cubic BN, As-for-B substitution, defect charge +1, spin magnetic moment 1 μB by DFT-PBEsol (remark: from a small supercell, whose images affect the defect strongly) → As-N bond length (3 nearest N atoms) 1.78 Å, longitudinal force constant ΦL(As–N) for the 3 N atoms nearest to As 20.0 eV/Å², d(As–N) for the 4th nearest N atom 1.83 Å, As–N stretching force constant for the 4th nearest N atom 15.0 eV/Å²
the aqueous cleavage of the Si-N bond of SiF3-NHSiH3 (a cluster model of silicon nitride) by HF with H3O⁺, 3 further explicit waters, etchant at 1 mol/L, its parts already together, associative path by ωB97M-V/C-PCM//B3LYP-D4 (remark: this method missed its lab check; a structure keeps a stray imaginary mode) → ΔGPC relative to isolated reactants (T = 25 °C) -74.7 kJ mol⁻¹
(1 0 0)-oriented NiSi surface (space group No. 62), MnP-type structure, axes b < a < c, 15.3 Å slab, cut between atomic planes 0.87 Å apart, with Ni outermost on one side and Si on the other, reconstructed in a cell of 5.56 × 6.69 Å by DFT-r2SCAN (remark: r2SCAN probably overstates the clean faces' magnetism) → electron work function (on the side cut with Ni outermost) 4.84 eV, electron work function (on the side cut with Si outermost) 4.74 eV
dissociation of adsorbed N2H4 into 2 adsorbed NH2 on Mo(110) at an O precoverage of 10.7 nm⁻², slab area 1.12 × 10⁻¹⁴ cm² per cell by optB88-vdW//rev-vdW-DF2 (remark: the same calculation in rev-vdW-DF2 missed its lab check on clean surfaces' barriers; the layer has a lower arrangement that the search missed; any barrier to entering the layer is left out) → ETS relative to the gas-phase reactant -1.11 eV
reaction [Ti(OH)4(H2O)2] + C2H5NO2 ⇌ [Ti(C2H4NO2)(OH)3(H2O)] + 2 H2O in aqueous solution, ligand, in any protonation state: acetohydroxamate by ωB97M-V/C-PCM//B3LYP-D4 with no outer waters (remark: not checked against measurements, and ωB97M-V/SMD's mean absolute error on binding constants is 8.1 log units) → decadic logarithm of Keq at 25 °C 10.9
solution-phase reaction Si(NH2)3(NHSiH3) + H2O → NH3 + Si(OH)(NH2)2(NHSiH3) (solvent: water), in pure water, 1 M undissociated molecules, continuum solvation only by PBE0-D3(BJ)/SMD//B3LYP-D4 (remark: checked against only a few measurements) → G(products) − G(reactants) at 25 °C -47.8 kJ mol⁻¹
isolated neutral Ag–Re atom pair, lowest electronic state found, relative to the separated-atom limit by scalar-relativistic CCSD(T) (remark: not checked against measurements; lacks spin-orbit coupling, which matters here) → interatomic potential at 1.8 Å 8.277 eV, interatomic potential at 2 Å 2.913 eV, interatomic potential at 2.2 Å 0.552 eV, interatomic potential at 2.4 Å -0.427 eV
AlCl3 adsorbed on Al-terminated RuAl(100) precovered with 3.1 (Cp) per nm², slab area 1.61 × 10⁻¹⁴ cm² per cell by r²SCAN+rVV10//rev-vdW-DF2 (remark: the same calculation in rev-vdW-DF2 missed its lab check on clean surfaces; an adsorbed state may be short-lived) → E_ads (negative if bound) -1.40 eV
low-density a-InGaZnO4 model with ρ = 5.24 g·cm⁻³, random atom, undefected by LAK ΔSCF on r²SCAN geometries (remark: not checked against measurements; a learned potential made the glass) → mean Zn 2p core-level binding-energy shift over 16 sites (relative to the Zn mean in the defect-free film) 0.16 eV, XPS binding-energy shift of Zn 2p from the zinc average in the defect-free film (lowest value among 16 sites) -0.46 eV, shift in Zn 2p core-electron binding energy (ΔCEBE) from the Zn average of the film without defects, maximum of 16 sites 0.83 eV, Zn 2p ΔBE spread (1σ over 16 sites) 0.37 eV
(0001) surface of β-Si3N4 bearing 6.0 OH and 6.0 NH per nm², after 0.7 OH per nm² were replaced by Cl, periodic surface cell, 1.50 nm² in area by r²SCAN+rVV10 (remark: the starting surface has a lower form) → mean Bader charge before modification of surface Si bonded to 1 Cl of the added atoms 3.25 e, mean Bader charge of surface Si bonded to 1 added Cl, after modification 3.18 e, initial mean bond distance to back-bonded N neighbors, intact bonds, for surface Si that takes up 1 added Cl 1.724 Å, mean Si–N back-bond length after modification, intact back bonds of surface Si bonded to 1 added Cl 1.714 Å
gaseous InCl2(OMe), name: dichloro(methoxo)indium by binary-encounter-Bethe (BEB) theory on Hartree-Fock orbitals with an ωB97M-V threshold (remark: not checked against measurements) → maximum total electron ionization cross section σ_max 14.0 Å², electron kinetic energy at the ionisation cross-section peak (E_peak) 79 eV
lone Co adatom on stepped Rh(111) at the B step (triangular microfacet) by transition-state theory on PBEsol (remark: the same calculation in r2SCAN+rVV10 missed its lab check on barriers) → downhill hop rate across the step edge, per path, 25 °C 100 s⁻¹, downhill hop rate across the step edge, per path, 100 °C 13000 s⁻¹, downhill hop rate across the step edge, per path, 250 °C 3e+06 s⁻¹, downhill hop rate across the step edge, per path, 400 °C 6.3e+07 s⁻¹
the gas-phase reaction CH3CH2OH + Si(NH2)4 → NH3 + Si(NH2)3(OCH2CH3), second reactant: a molecular model of an amino group; surface modeled: silicon nitride by transition-state theory with Eckart tunneling on PW6B95-D3(BJ)//ωB97X-D3(BJ) (remark: not checked against measurements) → log10(k∞/cm³ molecule⁻¹ s⁻¹) at 100 °C -23.8, log10(k∞/cm³ molecule⁻¹ s⁻¹) at 200 °C -22.0, log10(k∞/cm³ molecule⁻¹ s⁻¹) at 300 °C -20.7, log10(k∞/cm³ molecule⁻¹ s⁻¹) at 400 °C -19.8
clean (101)-oriented anatase-type TiO2 surface, surface Ti atom (bonded to 5 O; 0.9 Å below the surface's top heavy atom; one of 6 alike) by PBEsol ΔSCF on r²SCAN+rVV10 geometries (remark: less sure for a transition metal in a compound) → Ti 2p3/2 binding energy shift relative to the substrate peak -0.12 eV
La2Pd2In (space group No. 127), r²SCAN geometry by r²SCAN + SOC + Boltzmann transport with a constant mean free path (remark: not checked against measurements) → orbital magnetoresistance with the field perpendicular to the current (three-axis average, field × mean free path = 100 T nm) 4.1 %, orbital magnetoresistance with the field perpendicular to the current (three-axis average, field × mean free path = 1000 T nm) 87 %, orbital Δρ/ρ (B ∥ I, three-axis average, Bℓ = 100 T nm) 1.5 %, orbital Δρ/ρ (B ∥ I, three-axis average, Bℓ = 1000 T nm) 21 %
amorphous SiO2 with 4.1 × 10¹⁴ Si-CH3 groups/cm², etch step (*O)3Si(CH3) + HF(g) + HF(g) → (*O)3SiF + CH4(g) + HF(g) (HF replacing CH3, with a second HF as the proton's relay), surface Si with pre-reaction bonds to O of 1.61, 1.64 and 1.66 Å and to C of 1.84 Å, of which the 1.84 Å one breaks, lateral cell area 1.45 nm² by HSE06-D3(BJ)//r²SCAN+rVV10 with a CCSD(T) cluster correction (remark: not checked against measurements; one patch of a glass that a learned potential made; one site of one small amorphous model) → total binding energy of the two coadsorbed reactants relative to the free molecules and surface (negative if bound) -0.80 eV
clean silicon (001) surface with a 2×1 reconstruction, reaction Ge2H6(g) → Ge2H5* + H* (dissociative adsorption; Ge2H5 goes to the Ge atom and H to the Si atom) at neighbouring atoms of two dimers in one row (bare Si and bare Ge), slab model with a 2.36 nm² lateral cell by HSE06-D3(BJ)//r²SCAN+rVV10 (remark: r2SCAN+rVV10 missed its lab check on barriers) → activation energy from the adsorbed state 0.41 eV, apparent barrier referenced to separated reactants -0.48 eV, reverse reaction barrier 1.74 eV, effective energy barrier (largest climb from any state to any later state on the path) 0.41 eV
gaseous CH3F, name: fluoromethane by ωB97X-D3(BJ) → zero-point energy 1.075 eV, lowest harmonic vibrational frequency 1085 cm⁻¹, highest vibrational frequency in the harmonic approximation 3145 cm⁻¹
one Ti atom on a free-standing pristine MoSe2 monolayer with the trigonal prismatic 1H structure by RPBE on r²SCAN+rVV10 geometries (remark: not checked against measurements; a trap on the path costs more to leave; assumes that the spin changes freely) → Eb for penetration through the sheet, from the landing site 0.68 eV
Ni2Si (space group No. 62), jump of one matrix nickel atom into an adjacent vacant nickel site, migration path of length 2.61 Å and fractional vector [0.37, 0, 0.27], initial site Ni 4c with closest neighbor Si at 2.32 Å, final site Ni 4c with closest neighbor Si at 2.29 Å by RPBE (remark: not checked against measurements) → forward hop barrier 1.16 eV, backward hop barrier 1.15 eV
isolated neutral H–Ba atom pair, most stable electronic state found within the spin-unrestricted approach by scalar-relativistic r²SCAN → excess of α over β electrons at an interatomic distance of 1.1 Å 1, excess of α over β electrons at an interatomic distance of 1.2 Å 1, excess of α over β electrons at an interatomic distance of 1.3 Å 1, excess of α over β electrons at an interatomic distance of 1.4 Å 1, excess of α over β electrons at an interatomic distance of 1.5 Å 1, excess of α over β electrons at an interatomic distance of 1.6 Å 1
gas-phase dissociative ionization e⁻ + α-terpinene → C7H9⁺ (SMILES CC1=CC=[C]CC1) + iPr + 2 e⁻, parent molecule: 1-isopropyl-4-methyl-1,3-cyclohexadiene by ωB97M-V//ωB97X-D3(BJ) (remark: a ground state's spin is unsure) → thermochemical threshold at 0 K 11.60 eV
polar dissociation of an isolated IrHF3 molecule to IrF3⁺ and H⁻ by electron impact by ωB97M-V//ωB97X-D3(BJ) (remark: not checked against measurements; includes a large, rough spin-orbit shift; a ground state's spin is unsure) → thermochemical threshold at 0 K 12.53 eV
reaction Ru(tmm)* + O* → Ru* + CH2C(CH2)CH2O* on Ru(10-15), tmm: trimethylenemethane by RPBE//rev-vdW-DF2 (remark: this method puts whole depositions too far uphill) → reaction energy E_rxn, non-interacting separate adsorbates 1.14 eV